| Compound | System | Functional | Minimum Li–Se interatomic distance in charge state +1 [Å] |
|---|---|---|---|
| rhombohedral Bi2Se3 | Li_i defect | HSE06 | 2.74 |